Computed values

With r²SCAN, we obtain for InW2N3 (space group P-6m2, No. 187) a volume per atom of 11.9 Å³ per atom. Calculations on Ti2Nb2Sb2N3 (space group P-3m1) with r²SCAN yield a volume per atom of 15.1 Å³ per atom. With HSE, we obtain for ordered Ga1.5Al0.5O3 (space group P2/c, No. 13) a volume per atom of 10.2 Å³ per atom. Calculations on Zn2Au3TaO6 (space group C2/m) with r²SCAN yield a volume per atom of 13.0 Å³ per atom. Calculations on CrTi2NbN4 (space group Cmmm, No. 65) with r²SCAN yield a volume per atom of 9.7 Å³ per atom. With r²SCAN, we obtain for Ta3Pd2S6 (space group P63/mmc, No. 194) a volume per atom of 18.3 Å³ per atom. With r²SCAN+rVV10, we obtain for BaPbSnTeSe2 (space group Cm, No. 8) a volume per atom of 32.4 Å³ per atom. Calculations on PbGe2O5 (space group P21/c, No. 14) with HSE yield a volume per atom of 17.9 Å³ per atom. With r²SCAN, we obtain for nickel digermanide (space group Cmce, No. 64) a volume per atom of 14.8 Å³ per atom. Calculations on CsNb3Sb5 (space group P6/mmm, No. 191) with r²SCAN+rVV10 yield a volume per atom of 29.4 Å³ per atom. With r²SCAN+rVV10, we obtain for BaLa2GeSe2 (space group Cmcm, No. 63) a volume per atom of 30.3 Å³ per atom. With r²SCAN+rVV10, we obtain for MgCdGe2As4 (space group I-4) a volume per atom of 24.6 Å³ per atom.